Formula; Symmetry; Theory; Average Bader volume per Nb atom [Å³]; Average Bader volume per Mn atom [Å³]; Average Bader volume per Rh atom [Å³]
Nb6MnRh; I4/mmm, tetragonal; r²SCAN; 16.6; 14.9; 20.7